First-principles data

Q: What does PBE give for TiSi (space group Cmmm)?
A: The electronic DOS in a window of about ±0.2 eV centered on the Fermi energy is 0.536 states/eV per atom.

Task: estimate the PBEsol result for HfTi2Nb3N6 (space group C2/m) (-1% uniaxial strain along [001]).
Answer: calculated E_g 0.00 eV

Q: What does PET-OMat-S (machine-learned potential) give for KZn2BO3Cl2 (space group R32) ((0001) in-plane biaxial strain of +0.8%)?
A: The strain energy per atom is 0.829 meV/atom and the direction-averaged in-plane stress σ_ip (positive for tension) is 0.776 GPa.

Q: What does PBE give for Cs3La3Si2I4 (space group Cc) (+1% equibiaxial strain in (001), other strain components zero)?
A: The strain energy per atom is 1.075 meV/atom and the direction-averaged in-plane stress σ_ip (positive for tension) is 0.364 GPa.